| formula | case | method | mean W-S bond length [Å] | mean W-Br bond length [Å] | shortest intermolecular S-S contact [Å] | shortest intermolecular Br-S contact [Å] | shortest intermolecular Br-Br contact [Å] | shortest intermolecular W-Br contact [Å] |
|---|---|---|---|---|---|---|---|---|
| W2Br8S2 in the solid state | molecular crystal, space group P21/c, 2 formula units per primitive cell | rev-vdW-DF2 | 2.103 | 2.602 | 3.50 | 3.57 | 3.65 | 4.37 |